Calculated properties

| crystal | symmetry | system | functional | remark | result |
|---|---|---|---|---|---|
| scandium ruthenium phosphide (Sc2Ru12P7) | P-6, hexagonal | r2SCAN structure | PBEsol + Boltzmann transport with a constant relaxation time | the same calculation in r2SCAN missed its lab check on Hall coefficients for a constant mean free path; so anisotropic that a polycrystal's value can lie far from the mean | ordinary low-field Hall coefficient RH for B ∥ a at 295 K (negative for electrons) 0.236 ×10⁻¹⁰ m³/C; weak-field ordinary Hall constant at 295 K for a c-axis field (positive if hole-like) 1.01 ×10⁻¹⁰ m³/C; direction-averaged ordinary low-field Hall coefficient RH at 295 K (negative for electrons) 0.494 ×10⁻¹⁰ m³/C |
| gaseous GeBr3I | - | name: tribromoiodogermane | B2GP-PLYP-D3(BJ)//ωB97X-D3(BJ) | - | vertical IE 9.99 eV |
| clean W(110) | - | C atom (in C2H6N; bonded to 3 H and N; one of 2 alike) of the adsorbed product of the step SiMe3(NMe2) → SiMe3* + NMe2*, coverage 0.88 per nm² | PBEsol ΔSCF on r2SCAN+rVV10 geometries | its lab check passed, but had no case like this; the product may have lower forms | Fermi-referenced C 1s XPS binding energy calibrated to a single measured peak 285.27 eV |
| 2H-WSe2 | P63/mmc | vacancy of Se next to interstitial H, 2H polytype, at the measured lattice, charge +1, atom: Se with 3 W at 2.51 to 2.53 Å, 4.2 Å from the defect | r²SCAN | - | ground-state q_Bader(Se) -0.50 e; Se Bader charge variation ΔQ with respect to the perfect lattice 0.04 e |
| the gas-phase dissociative ionization e⁻ + InMe2I → InMe2 + I⁺ + 2 e⁻ | - | - | r2SCAN-D4//ωB97X-D3(BJ) | not checked against measurements | thermodynamic threshold energy at 0 K 13.53 eV |
| indium zinc oxide (amorphous, 1 In per 1 Zn) | - | O atom (bonded to 4 In at 2.15 to 2.45 Å), defect-free, quenched sample 2 | r2SCAN with semicore states | such values missed their lab check; a learned potential made the glass | C_Q (e²qQ/h) of ¹⁷O 1.70 MHz |
| gas-phase dissociation AlCpH → AlCp + H | - | - | r2SCAN-D4//ωB97X-D3(BJ) | not checked against measurements | BDE at 0 K 1.39 eV |
| bixbyite indium oxide | - | interstitial Zn atom | r²SCAN | - | r_min(Zn–O), charge state q = +2 2.10 angstrom |